Calculations on hexagonal MoZrS2Te2 (space group P-6m2) with optPBE-vdW yield a computed band gap of 0.00 eV.